Computed values

[r²SCAN on HSE06 geometries] beta-Si3N4 in P63/m, #176, Os(Si) center, charge state +1, total spin 1/2, point group approx. Cs: net spin on all the N atoms = 0.42 electrons, net spin on all the Os atoms = 0.54 electrons, net spin on all the Si atoms = 0.04 electrons
[HSE06] cubic Y2O3 in Ia-3, #206, nearest-neighbor N(O)–N(O) pair, q = +3, S = 1/2, approximately C1 symmetry: net spin on all the N atoms = 0.86 electrons, net spin on all the O atoms = 0.06 electrons, net spin on all the Y atoms = 0.08 electrons